Calculated properties

According to PBE+U, CsMnO2 (Cmce, No. 64) has a volume per atom of 21.0 Å³ per atom.